Compound	Symmetry	System	experiment	Theory	Remark	Surface energy γ [J m-2]
Hf3CN2	I4/mmm	(110) surface, 11.4 Å film	-	PBEsol	doubtful: it includes the strain energy of another functional's geometry	1.85
IrMoO5 (010)	Amm2	t_film = 7.9 Å	-	revPBE	doubtful: it includes the strain energy of another functional's geometry	0.44
CdZnSe2	R3m	(11-20) surface, 10.3 Å film	-	r2SCAN	-	0.34
orthorhombic perovskite strontium zirconate (001)	Pnma	t_film = 8.7 Å	-	RPBE	doubtful: it includes the strain energy of another functional's geometry	1.00
Z phase (NbCrN)	-	(100) surface plane, t_film = 6.0 Å	-	LDA	doubtful: it includes the strain energy of another functional's geometry	3.44
molybdomenite (lead selenite)	-	(001) surface plane, t_film = 6.4 Å	-	PBEsol	doubtful: it includes the strain energy of another functional's geometry	0.18
Pb2STe	C2/m	(010) surface, 11.0 Å film	-	PBE	doubtful: it includes the strain energy of another functional's geometry	0.29
IrCu5Al4	C2/m	(010) surface, 8.0 Å film	-	PBE	doubtful: it includes the strain energy of another functional's geometry	1.27
palladium diselenide (001)	Pa-3	t_film = 12.4 Å	-	MACE-MPA-0 (machine-learned potential)	-	0.19
cotunnite (lead chloride)	-	(100) surface plane, t_film = 7.5 Å	-	optB86b-vdW	doubtful: it includes the strain energy of another functional's geometry	0.62
WCrSi4 (100)	C2/m	t_film = 3.8 Å	-	rev-vdW-DF2	doubtful: it includes the strain energy of another functional's geometry	2.54
Pt2GeSi (100)	Pmn2_1	t_film = 5.5 Å	-	PBE	-	1.21
CaMgC4 (010)	Cm	t_film = 5.5 Å	-	PBE	-	0.51
MgZn3O4 (010)	Cm	t_film = 8.2 Å	-	rigid-ion Morse (force field)	-	1.27
TiTaGe2Si2 (110)	F222	t_film = 6.3 Å	-	r2SCAN	doubtful: it includes the strain energy of another functional's geometry	1.75
lanthanum tantalate (010)	P2/c	t_film = 5.7 Å	-	r²SCAN+D3(BJ)-ATM	-	0.79
beta-TaNO (010)	-	t_film = 10.1 Å	-	MACE-MPA-0+D3(BJ) (machine-learned potential)	-	3.07
Cd2ZnS2Se (010)	Imm2	t_film = 18.2 Å	-	PBEsol	-	0.44
Mg2ZnO3 (001)	Immm	t_film = 13.6 Å	-	PBE+D3(BJ)	doubtful: it includes the strain energy of another functional's geometry	2.49
InGaS3	Cc	(010) surface, 6.7 Å film	-	PET-OMAD-S (machine-learned potential)	-	0.40
silver (11-20)	R-3m	t_film = 5.7 Å	Ag (Fm-3m): mean surface energy 1.14 J/m² (crystal-vapour)	EAM (force field)	-	1.07
AgCuIn4	I422	(100) surface, 6.9 Å film	-	PBE+D3(BJ)	doubtful: it includes the strain energy of another functional's geometry	0.82
InGaSbBi (11-20)	R3m	t_film = 6.8 Å	-	PET-MAD-S 1.6 (machine-learned potential)	-	0.41
IGZO (11-20)	R3m	t_film = 8.2 Å	-	LDA	-	1.32